{"formula": "SbAsS3", "sg": "P21/c", "xc": "r2SCAN", "mean atomic volume [Å³ per atom]": 27.1}
{"formula": "Cu2CoSn", "sg": "Fm-3m", "xc": "r2SCAN", "mean atomic volume [Å³ per atom]": 14.1}
{"formula": "Cu2Si5", "sg": "R-3m", "case": "no spin", "xc": "r2SCAN", "mean atomic volume [Å³ per atom]": 17.5}
{"formula": "Sn3Se7", "sg": "P-1, No. 2", "xc": "r2SCAN+rVV10", "mean atomic volume [Å³ per atom]": 26.1}
{"formula": "HfPtTeSe6", "sg": "P1, No. 1", "xc": "r2SCAN+rVV10", "mean atomic volume [Å³ per atom]": 26.9}
{"formula": "Mn2GeTaSe6", "sg": "Pm, No. 6", "xc": "r2SCAN+rVV10", "mean atomic volume [Å³ per atom]": 22.8}
{"formula": "Ni2Au", "sg": "P-1", "xc": "r2SCAN", "mean atomic volume [Å³ per atom]": 13.2}
{"formula": "Pt2AgO2", "sg": "Imma, No. 74", "xc": "r2SCAN", "mean atomic volume [Å³ per atom]": 14.5}
{"formula": "FeLiAsO4", "sg": "C2221, No. 20", "xc": "r2SCAN+U", "mean atomic volume [Å³ per atom]": 13.4}
{"formula": "HfAsTe", "sg": "Immm, No. 71", "xc": "r2SCAN", "mean atomic volume [Å³ per atom]": 23.5}
{"formula": "CoGeNS2", "sg": "P-3, No. 147", "xc": "r2SCAN+rVV10", "mean atomic volume [Å³ per atom]": 13.5}
{"formula": "YLaH4", "sg": "I41/amd, No. 141", "xc": "r2SCAN", "mean atomic volume [Å³ per atom]": 13.4}
{"formula": "NbSrO2", "sg": "P4/mmm, No. 123", "xc": "r2SCAN", "mean atomic volume [Å³ per atom]": 14.6}
{"formula": "Ga2TeF4", "sg": "C2/c, No. 15", "xc": "r2SCAN+rVV10", "mean atomic volume [Å³ per atom]": 16.4}
{"formula": "Sn2RhCr", "sg": "R-3m, No. 166", "xc": "r2SCAN", "mean atomic volume [Å³ per atom]": 19.2}
{"formula": "FeGeTe3", "sg": "Cmc21, No. 36", "xc": "r2SCAN+rVV10", "mean atomic volume [Å³ per atom]": 26.9}
{"formula": "AgAuO·H2O", "sg": "P1, No. 1", "case": "nonmagnetic calculation", "xc": "r2SCAN+rVV10", "mean atomic volume [Å³ per atom]": 10.7}
{"formula": "Fr2Te", "sg": "P63/mmc", "xc": "r2SCAN+rVV10", "mean atomic volume [Å³ per atom]": 49.6}
{"formula": "Ti3PtP2", "sg": "Pm", "xc": "r2SCAN+rVV10", "mean atomic volume [Å³ per atom]": 15.7}
{"formula": "VBSeS3", "sg": "C2/m, No. 12", "xc": "r2SCAN+rVV10", "mean atomic volume [Å³ per atom]": 18.4}
{"formula": "SnGa2Fe", "sg": "P42/mnm, No. 136", "xc": "r2SCAN", "mean atomic volume [Å³ per atom]": 17.7}
{"formula": "VRhInO6", "sg": "P21, No. 4", "xc": "r2SCAN", "mean atomic volume [Å³ per atom]": 12.2}
{"formula": "Ti7B10C2", "sg": "R-3m, No. 166", "xc": "r2SCAN", "mean atomic volume [Å³ per atom]": 8.9}
{"formula": "MgSO3·5H2O", "sg": "P1", "xc": "r2SCAN", "mean atomic volume [Å³ per atom]": 8.3}